First-principles data

DFT-PBEsol predicts that Al5 As1 P2 Sb2 (Imm2) has a mean electron effective mass of 0.34 electron masses.
DFT-PBEsol gives a neutral vacant Al site (Va<sub>Al</sub>) in Ag3 Al1 (P4/mmm) (32-atom supercell, Al-rich conditions) a formation energy of 0.6 eV.
AM05 gives a Cr1 F8 Mn2 Sr1(100) slab (Cmmm) (t<sub>film</sub> = 7.0 Å) (remark: not the ground state) a largest spin moment on one atom of 4.687 μB.
DFT (LDA) predicts that a Cu1 In1 Rh1 Zr1(110) slab (F-43m) (t<sub>film</sub> = 11.3 Å) (remark: doubtful: it includes the strain energy of another functional's geometry) has a surface energy of 1.7 J/m².
DFT-PBEsol predicts that a (110) film of Fe1 Pt1 Sc2 (ca. 11 Å thick, outermost iron exchanged for cobalt) has a work function of 4.0 eV.
OFR2 gives Ru2Sn3Pb (Fmm2) a formation energy of 0.0 eV per atom.
OFR2 predicts that a Ge-for-Pt substitution (Ge<sub>Pt</sub>) in Pt2 Si3 (P6<sub>3</sub>/mmc) (on 1 of 12 sublattice sites) has a density of states within about 0.4 eV of the Fermi level of 0.280 states/eV per atom.
DFT-HSE06 gives the (100) surface of MgLaZn2In (I-4m2) (8.8 Å film) a calculated band gap of 0.0 eV.
rVV10 predicts that a sheet of In1 S6 Sb3 (P2<sub>1</sub>/m) (2-layer) has a mean distance to the nearest neighbour of 2.560 Å and a height between the outermost atoms of 21.22 Å.
DFT-r2SCAN gives an Ag1 As3 Ge2(010) slab (Cc) (t<sub>film</sub> = 6.1 Å) a mean distance to the nearest neighbour of 2.428 Å, a distance between the film's outermost nuclei of 4.411 Å and a shortest distance between two atoms of 2.392 Å.
vdW-DF3-opt2 gives an Ag2 Ba1 Ga4 Pd1(10-10) slab (R-3m) (t<sub>film</sub> = 6.3 Å) a work function of 3.9 eV.
vdW-DF gives a neutral Ca-on-Cu antisite (Ca<sub>Cu</sub>) (5-fold site) in Ca1 Cu2 P2 (P4/nmm) (30-atom cell, μ<sub>i</sub> = μ<sub>i</sub>(pure element)) (remark: doubtful: it includes the strain energy of another functional's geometry) a formation energy of 1.5 eV.
rev-vdW-DF2 predicts that Al substituting for Sn (site 1 of 4) in SrY2Sn9 (P4/mmm) (1 in 18) has a density of states within about 0.4 eV of the Fermi level of 0.464 states/eV per atom.
DFT-HSE06 predicts that an I-for-Te substitution (I<sub>Te</sub>) (12-fold site) in keithconnite (Pd<sub>20</sub>Te<sub>7</sub>) (on 1 of 14 sublattice sites) has a density of states within about 0.4 eV of the Fermi level of 0.331 states/eV per atom.
DFT-PBEsol gives a neutral vacant W site (Va<sub>W</sub>) (site 1 of 3) in C1 N3 V1 W3 (P3m1) (32-atom cell, μ<sub>i</sub> = μ<sub>i</sub>(pure element)) a formation energy of 2.6 eV.
DFT-PBEsol predicts that a Ti-for-Mo substitution (Ti<sub>Mo</sub>) in Mo1 N1 (P3m1) (on 1 of 18 sublattice sites) has a substitution energy of -3.3 eV.
vdW-DF3-opt2 gives Ca1 P4 (P2<sub>1</sub>/c) a hole mass (harmonic mean over directions) of 0.546 m_e.
DFT-HSE06 gives the (100) surface of SrZnO2 (Pnma) (8.7 Å film) (remark: doubtful: the cells may differ in a second way, such as a distortion that only some of them made, so their differences needn't come from the stated change) an electron affinity of 3.3 eV.
vdW-DF3-opt2 gives a neutral Cu interstitial defect (Cu<sub>i</sub>) in Ga1 In5 P2 Sb4 (Cm) (simulation box of 24 atoms) a density of states within about 0.4 eV of the Fermi level of 0.155 states/eV per atom.
r²SCAN+D3(BJ)-ATM predicts that Cl2 N3 S2 V1 (P-1) has a calculated widest gap near the Fermi level of 0.847 eV and a calculated gap between filled and empty levels of 0.847 eV.
DFT-r2SCAN predicts that a Ge1 O1 Sc1(100) slab (P4/nmm) (t<sub>film</sub> = 3.7 Å) (remark: doubtful) has a density of states within about 0.2 eV of the Fermi level of 0.464 states/eV per atom.
DFT-r2SCAN predicts that a neutral N vacancy (site 3 of 3) in Ga4N3As (Pm) (32-atom cell, from the pure elements) has a formation energy of 1.9 eV.
DFT-PBEsol gives an Au3 Rh2 Y3(10-10) slab (P-62m) (t<sub>film</sub> = 6.2 Å) a surface energy of 1.7 J/m².
vdW-DF2 gives an Al1 F6 Ir1(10-10) slab (R-3) (t<sub>film</sub> = 7.1 Å) an ionization potential of 7.3 eV.
DFT-PBEsol predicts that a neutral Ag-on-Au antisite in AuAgIn (I4mm) (27-atom cell) has a density of states within about 0.4 eV of the Fermi level of 0.318 states/eV per atom.
MS0 predicts that Ca2 In1 Mg3 Zn8 (P-4m2) (remark: doubtful: it includes the strain energy of another functional's geometry) has a formation energy of -0.2 eV per atom.
DFT-PBEsol predicts that Ba substituting for K in KPbF2Br (C2/c) (1 in 6) has a calculated widest gap near the Fermi level of 3.920 eV and a calculated gap between filled and empty levels of 0.000 eV.
DFT-HSE06 predicts that a neutral vacant Sr site (Va<sub>Sr</sub>) (16-fold site) in Ga1 Pd2 Sr1 (R-3m) (48-atom cell, μ<sub>i</sub> = μ<sub>i</sub>(pure element)) (remark: doubtful: it includes the strain energy of another functional's geometry) has a formation energy of 1.4 eV.
MACE-MPA-0+D3(BJ) (machine-learned potential) predicts that TiPtO4 (I41md) has a formation energy of -1.9 eV per atom.
MS2 predicts that NaAlSi (P4/nmm) has a density of states within about 0.4 eV of the Fermi level of 0.109 states/eV per atom.
DFT-r2SCAN gives a Zr-for-Ta substitution (Zr<sub>Ta</sub>) in Co1 Ta2 (I4/mcm) (on 1 of 16 sublattice sites) a density of states within about 0.4 eV of the Fermi level of 0.888 states/eV per atom.
HISS gives Ba1 O3 Pd1 (C2/m) a calculated band gap of 4.2 eV.